Ni impurity in a Σ3 [11̄0](112) symmetric tilt boundary of FCC Cu, segregant areal density 1.6 nm^-2
functional: r2SCAN meta-GGA
remark: this method missed its lab check; the solute's site lies off the boundary plane
solute segregation energy from its most stable site in bulk Cu to the most favourable segregation site (negative for exothermic segregation): -0.02 eV